First-principles data

formula & space group & theory & enthalpy of formation [eV/atom] & observed \\
\hline
La4SbO4I & #65 & PBE & -2.84 & - \\
MnNiAs & #186 & PBE & -0.19 & - \\
Na3LiBi2 & #150 & r2SCAN & -0.49 & - \\
RbCu2I3 & #63 & rev-vdW-DF2 & -0.60 & - \\
Ta2V3Ge & #194 & r2SCAN & -0.29 & - \\
Fe2Cl3 & #8 & r2SCAN+U+rVV10 & -0.81 & - \\
MgB2C2 & #58 & r2SCAN & -0.22 & - \\
CuFe2O3 & R3m & r2SCAN+U & -1.27 & - \\
KSn2IrS6 & #12 & r2SCAN & -0.79 & - \\
Cs2KIrF6 & Fm-3m & r2SCAN & -2.55 & - \\
Li3NbO4 & P-43m & HSE06 & -2.47 & - \\
La2O2(CO3) & #44 & r2SCAN & -2.87 & - \\
Cs2VAs2 & #72 & r2SCAN & -0.67 & - \\
Fe2V2O5F3 & #38 & r2SCAN+U & -2.34 & - \\
FrAlHBr3 & Pnma & r2SCAN+rVV10 & -1.30 & - \\
LiSn3SbTe5 & #160 & r2SCAN+rVV10 & -0.36 & - \\
RbH2PO4 & #1 & rev-vdW-DF2 & -1.86 & RbH2PO4 (I-42d): formation enthalpy -1562.9 kJ/mol (298 K) \\
Y2Pd3ZnSi2 & P21 & r2SCAN & -0.86 & - \\
LiMgVO4 & #63 & r2SCAN+rVV10 & -2.77 & - \\
Li2MnCl4 & #74 & r2SCAN & -1.88 & - \\
FeSn2S5 & #20 & r2SCAN & -0.43 & - \\
B3 MgSe & - & PBEsol & -1.21 & MgSe (phase not stated): formation enthalpy -65.2 kcal/mol, or -1.41 eV/atom (298 K) \\
Li7N2Br & #65 & r2SCAN+rVV10 & -0.72 & - \\
TaTe & #129 & r2SCAN+rVV10 & -0.14 & - \\